Ga(SH)S(110) slab (Pna2$_{1}$, no. 33); DFT-r2SCAN; specific surface energy 0.27 J/m²
As$_{2}$Se$_{2}$S(40-1) slab (C2/m, no. 12); r2SCAN+rVV10; specific surface energy 0.27 J/m²
KScTe$_{2}$(10-14) slab (R-3m, no. 166); DFT-r2SCAN; specific surface energy 0.26 J/m²
ZnBeO$_{2}$(103) slab (I-42d, no. 122); DFT-r2SCAN; specific surface energy 1.60 J/m²
Zr$_{4}$Co$_{4}$Si$_{7}$(101) slab (I4/mmm, no. 139), NM calculation; DFT-r2SCAN; specific surface energy 2.21 J/m²
RbCu$_{2}$S$_{3}$(11-1) slab (C2/m, no. 12); DFT-r2SCAN (remark: may be polar); specific surface energy 0.15 J/m²
MnCoB$_{3}$(111) slab (Cmcm, no. 63); DFT-r2SCAN; specific surface energy 1.75 J/m²
Ag$_{2}$SeO$_{4}$(111) slab (Fddd, no. 70); r2SCAN+rVV10; specific surface energy 0.51 J/m²